DFT results

| formula | symmetry | system | functional | result |
|---|---|---|---|---|
| ThFeGe2 | P2_1/m, No. 11 | - | r2SCAN meta-GGA | mass per unit volume 9.34 g/cm³; ΔE vs. competing phases 24 meV/atom; cohesive energy Ec 5.08 eV per atom; Fermi-level density of states 0.46 per eV per atom |
| Zr2GeO6 | C2/c, No. 15 | - | r2SCAN meta-GGA | mass per unit volume 5.92 g/cm³; cohesive energy Ec 6.67 eV per atom |
| FePt2Zn | I4/mmm, No. 139 | (213) surface | r2SCAN meta-GGA | surface formation energy 1.88 J/m2 |
| TiNbMo | P3m1, No. 156 | (21-30) surface | r2SCAN meta-GGA | surface formation energy 2.51 J/m2 |
| ScNiAl | P-62m, No. 189 | - | r2SCAN meta-GGA | V/N 15.7 Å^3/atom |
| Hf6TlB8Bi3 | P-6m2, No. 187 | - | r2SCAN+rVV10 | V/N 15.0 Å^3/atom |
| Rh5Bi8 | C2/m, No. 12 | (101) surface | r2SCAN+rVV10 | surface formation energy 0.75 J/m2 |
| Zn15Co16TiS32 | P-4, No. 81 | - | r2SCAN meta-GGA | shear modulus of elasticity 34 GPa; modulus of elasticity in tension 88 GPa |